* tetragonal Mg6Au3Sn in P4/mmm, (110) surface plane: PBEsol E_surf 0.8 J/m^2
* TiMo2C2 in P-3m1, (10-13) surface: PBEsol E_surf 2.8 J/m^2